| compound | symmetry | functional | remark | energy of mixing from SnGeSe4 and SnGeS4 in the P2/m structure [meV/atom] |
|---|---|---|---|---|
| GeSSe3Sn | Pm | PET-OMAD-S (machine-learned potential) | doubtful: it includes the strain energy of another functional's geometry | 11.55 |
| GeS2Se2Sn | P2/m | optB88-vdW | - | 0.366 |
| SnGeSeS3 | Pm | DFT (LDA) | - | 6.854 |